[r2SCAN] AgHf4Ir (P4/mmm): nearest neighbours (Hf–Ir) = 2.83 Å, nearest neighbours (Hf–Ag) = 3.00 Å
[r2SCAN+rVV10] BaNiSi (P4/nmm): nearest neighbours (Ni–Si) = 2.27 Å, nearest neighbours (Ba–Si) = 3.34 Å